Formula	Theory	Remark	Result
orthorhombic Sc2Te3(001) covered by InSe(0001) (P63/mmc)	r2SCAN+rVV10	-	work of separation 0.23 J/m²; shortest distance across 3.20 Å; interface dipole -0.28 eV
orthorhombic Cu2CdGeS4(010) covered by rhombohedral LaCuO2(01-12)	r2SCAN+rVV10	-	work of separation 0.71 J/m²; shortest distance across 2.03 Å; interface dipole -1.44 eV
Bi(0001) on MoC(10−10) (tungsten carbide structure)	r2SCAN+rVV10	-	work of separation 1.00 J/m²; work of adhesion (at most twice the metal's surface energy) 0.62 J/m²; contact angle 0 degrees; spacing 2.20 Å
cubic ErMg(100) covered by rhombohedral PdCoO2(01-12)	r2SCAN+rVV10	-	work of separation 3.80 J/m²; shortest distance across 2.03 Å; contact potential 1.91 eV
cubic TbHg(111) covered by hexagonal Cr2AlC(0001)	r2SCAN+rVV10	-	work of separation 2.92 J/m²; shortest distance across 2.62 Å; contact potential 0.77 eV
cubic RbI(100) covered by orthorhombic ScGe(001)	r2SCAN+rVV10	this method failed a lab check: work of separation	work of separation 0.50 J/m²
tetragonal BaSrTi2O6(110) [perovskite (100)] covered by cubic Co2FeAl(100)	r2SCAN+rVV10	this method failed a lab check: work of separation	work of separation 3.04 J/m²
cubic SrS(100) covered by orthorhombic MoO3(100)	r2SCAN+rVV10	-	work of separation 0.45 J/m²; shortest distance across 2.58 Å; interface dipole 2.06 eV